First-principles data

## zinc blende GaAs, complex of H at an interstitial site and an As-on-Ga antisite, -1 charge state, C_3v configuration
PBEsol at r²SCAN's lattice results
length of the H–As bond at the defect center in a supercell of 64 lattice sites with single-k-point sampling: 1.612 Å